Computed values

r2SCAN meta-GGA gives a Ga atom (bonded to 5 O; 3.75 Å from the defect) at an O vacancy holding one H (charge -1; as H on metal; the missing O was bonded to 1 In, 1 Ga and 1 Zn; nearest metals Ga at 1.7 Å, In at 2.1 Å, Zn at 2.5 Å, Ga at 2.9 Å and Ga at 3.1 Å) in amorphous oxide with a metal composition of In:Ga:Zn = 1:2:1 (remark: such values missed their lab check; a learned potential made the glass; it may ionize in a larger cell; metals trap two of the electrons, and in HSE06 such forms are almost never as stable as charge +1) a ⁷¹Ga QCC (C_Q) of 7.0 MHz and a quadrupolar asymmetry parameter η_Q of 0.66. r2SCAN meta-GGA predicts that a Ga atom (bonded to 4 O; to 5 O without the defect; 2.28 Å from the defect) at an O vacancy holding one H (charge +1; as H on metal; the missing O was bonded to 2 In, 1 Ga and 1 Zn; nearest metals In at 2.0 Å, In at 2.2 Å, Ga at 2.3 Å, Zn at 2.9 Å and Ga at 3.3 Å) in amorphous oxide with a metal composition of In:Ga:Zn = 3:1:2 (remark: such values missed their lab check; a learned potential made the glass) has a ⁷¹Ga QCC (C_Q) of 12.5 MHz and a quadrupolar asymmetry parameter η_Q of 0.41. HSE06 on r2SCAN geometries predicts that a Ga atom (bonded to 4 O; 3.02 Å from the defect) at interstitial H (charge +1; as a hydroxyl; nearest metals In at 2.6 Å, Ga at 2.7 Å, Zn at 2.7 Å, Zn at 2.8 Å and Ga at 3.0 Å) in amorphous InGaZnO4 (remark: such values missed their lab check; a learned potential made the glass) has a ⁷¹Ga QCC (C_Q) of 24.8 MHz. HSE06 on r2SCAN geometries gives a Ga atom (bonded to 4 O at 1.82 to 1.90 Å) in amorphous oxide with a metal composition of In:Ga:Zn = 3:2:1 (defect-free, quenched sample 1) (remark: such values missed their lab check; a learned potential made the glass) a ⁷¹Ga QCC (C_Q) of -16.7 MHz. r2SCAN meta-GGA gives a Ga atom (bonded to 4 O; 3.64 Å from the defect) at an O vacancy holding one H (charge +1; as H on metal; the missing O was bonded to 1 In and 2 Ga; nearest metals Ga at 1.7 Å, In at 2.2 Å, Ga at 2.8 Å, In at 3.4 Å and Ga at 3.6 Å) in amorphous In-Ga oxide (In:Ga = 1:1) (remark: such values missed their lab check; a learned potential made the glass; includes a lasting rearrangement of the glass; the sign means little, as η is near 1) a ⁷¹Ga QCC (C_Q) of 22.2 MHz and a quadrupolar asymmetry parameter η_Q of 0.92. r2SCAN meta-GGA gives a Ga atom (bonded to 4 O at 1.83 to 1.87 Å) in amorphous oxide with a metal composition of In:Ga:Zn = 1:3:2 (defect-free, quenched sample 1) (remark: such values missed their lab check; a learned potential made the glass) a ⁷¹Ga QCC (C_Q) of 26.4 MHz and a quadrupolar asymmetry parameter η_Q of 0.19. HSE06 on r2SCAN geometries gives a Ga atom (with a share of the trapped electrons; neighbours O at 1.95, 1.98 and 2.02 Å; nearest metal In at 2.84 Å; 4.28 Å from the defect) at an O vacancy holding one H (charge -1; as H on metal; the missing O was bonded to 1 In and 2 Ga; nearest metals Ga at 1.6 Å, Ga at 2.2 Å, In at 2.5 Å, Ga at 2.7 Å and Ga at 3.5 Å) in amorphous oxide with a metal composition of In:Ga:Zn = 2:3:1 (remark: such values missed their lab check; a learned potential made the glass; it may ionize in a larger cell; metals trap two of the electrons, and in HSE06 such forms are almost never as stable as charge +1) a ⁷¹Ga QCC (C_Q) of -19.8 MHz and a quadrupolar asymmetry parameter η_Q of 0.59. LAK on r2SCAN geometries gives a Ga atom (bonded to 5 O; 1.98 Å from the defect) at an O vacancy holding one H (charge +1; as H on metal; the missing O was bonded to 3 Ga; nearest metals Ga at 1.8 Å, Ga at 2.0 Å, Ga at 2.3 Å, Ga at 3.1 Å and Ga at 3.2 Å) in am-Ga2O3 (remark: such values missed their lab check; a learned potential made the glass) a ⁷¹Ga QCC (C_Q) of -27.5 MHz. HSE06 on r2SCAN geometries gives a Ga atom (bonded to 4 O; 3.74 Å from the defect) at an O vacancy (charge 0; the missing O was bonded to 2 Ga and 1 Zn; nearest metals Zn at 1.6 Å, Ga at 1.6 Å, Ga at 2.7 Å, Zn at 3.7 Å and Ga at 3.7 Å) in non-crystalline Ga-Zn oxide of metal composition Ga:Zn = 1:1 (remark: such values missed their lab check; a learned potential made the glass) a ⁷¹Ga QCC (C_Q) of -16.5 MHz. r2SCAN meta-GGA gives a Ga atom (bonded to 4 O; 3.84 Å from the defect) at interstitial H (charge -1; as H on metal; nearest metals Ga at 1.7 Å, Ga at 1.8 Å, Ga at 3.2 Å, Ga at 3.3 Å and Ga at 3.6 Å) in non-crystalline Ga-Zn oxide of metal composition Ga:Zn = 2:1 (remark: such values missed their lab check; a learned potential made the glass; usually not the lowest form at this charge; includes a lasting rearrangement of the glass) a ⁷¹Ga QCC (C_Q) of -26.9 MHz and a quadrupolar asymmetry parameter η_Q of 0.78. HSE06 on r2SCAN geometries gives a Ga atom (bonded to 4 O at 1.83 to 1.92 Å) (the lower in coupling of 2 such) in amorphous In-Ga-Zn oxide (In:Ga:Zn = 1:3:6) (defect-free, quenched sample 1) (remark: such values missed their lab check; a learned potential made the glass) a ⁷¹Ga QCC (C_Q) of 13.5 MHz. LAK on r2SCAN geometries predicts that a Ga atom (bonded to 4 O; 3.57 Å from the defect) at an O vacancy holding one H (charge -1; as H on metal; the missing O was bonded to 2 Ga and 1 Zn; nearest metals In at 1.8 Å, Zn at 2.1 Å, Ga at 2.7 Å, In at 3.0 Å and Ga at 3.1 Å) in amorphous oxide with a metal composition of In:Ga:Zn = 1:1:2 (remark: such values missed their lab check; a learned potential made the glass; it may ionize in a larger cell; metals trap two of the electrons, and in HSE06 such forms are almost never as stable as charge +1) has a ⁷¹Ga QCC (C_Q) of 20.7 MHz. r2SCAN meta-GGA predicts that a Ga atom (neighbours O at 1.79, 1.82 and 1.87 Å; H at 1.77 Å; nearest metal In at 3.18 Å; 1.77 Å from the defect) at an O vacancy holding two H (charge +2; as one H on metal and a hydroxyl; the missing O was bonded to 2 Ga and 1 Zn; nearest metals Ga at 1.8 Å, Zn at 1.9 Å, Ga at 2.0 Å, Ga at 3.2 Å and Ga at 3.4 Å) in amorphous oxide with a metal composition of In:Ga:Zn = 1:1:4 (remark: such values missed their lab check; a learned potential made the glass) has a ⁷¹Ga QCC (C_Q) of 22.6 MHz and a quadrupolar asymmetry parameter η_Q of 0.68. r2SCAN meta-GGA gives a Ga atom (bonded to 4 O at 1.84 to 1.90 Å) (the higher in coupling of 2 such) in amorphous In-Ga-Zn oxide (In:Ga:Zn = 4:2:3) (defect-free, quenched sample 1) (remark: such values missed their lab check; a learned potential made the glass) a ⁷¹Ga QCC (C_Q) of -12.9 MHz and a quadrupolar asymmetry parameter η_Q of 0.46. HSE06 on r2SCAN geometries gives a Ga atom (with a share of the trapped electrons; neighbours O at 1.84, 1.91 and 1.95 Å; nearest metal In at 2.92 Å; 2.02 Å from the defect) at an O vacancy (charge 0; the missing O was bonded to 1 In and 2 Ga; nearest metals Ga at 2.0 Å, In at 2.1 Å, Ga at 2.3 Å, In at 2.4 Å and In at 3.2 Å) in non-crystalline In-Ga oxide of metal composition In:Ga = 2:1 (remark: such values missed their lab check; a learned potential made the glass) a ⁷¹Ga QCC (C_Q) of -15.4 MHz and a quadrupolar asymmetry parameter η_Q of 0.59. LAK on r2SCAN geometries gives a Ga atom (bonded to 4 O; 3.68 Å from the defect) at interstitial H (charge -1; as H on metal; nearest metals Ga at 1.6 Å, In at 2.1 Å, Ga at 2.9 Å, Ga at 3.3 Å and Ga at 3.7 Å) in amorphous oxide with a metal composition of In:Ga:Zn = 2:1:1 (remark: such values missed their lab check; a learned potential made the glass; usually not the lowest form at this charge; includes a lasting rearrangement of the glass; the sign means little, as η is near 1) a ⁷¹Ga QCC (C_Q) of -14.0 MHz. HSE06 on r2SCAN geometries gives a Ga atom (bonded to 4 O at 1.83 to 1.90 Å) in amorphous Ga-Zn oxide (Ga:Zn = 1:5) (defect-free, quenched sample 1) (remark: such values missed their lab check; a learned potential made the glass) a ⁷¹Ga QCC (C_Q) of 22.7 MHz. r2SCAN meta-GGA gives a Ga atom (bonded to 4 O; 2.78 Å from the defect) at interstitial H (charge -1; as H on metal; nearest metals Zn at 1.6 Å, Zn at 1.7 Å, Ga at 2.8 Å, Zn at 3.3 Å and Ga at 3.3 Å) in amorphous oxide with a metal composition of In:Ga:Zn = 2:1:2 (remark: such values missed their lab check; a learned potential made the glass; usually not the lowest form at this charge) a ⁷¹Ga QCC (C_Q) of 11.3 MHz and a quadrupolar asymmetry parameter η_Q of 0.86. LAK on r2SCAN geometries gives a Ga atom (bonded to 4 O at 1.81 to 1.86 Å) in non-crystalline In-Ga oxide of metal composition In:Ga = 1:5 (defect-free, quenched sample 1) (remark: such values missed their lab check; a learned potential made the glass) a ⁷¹Ga QCC (C_Q) of -19.2 MHz.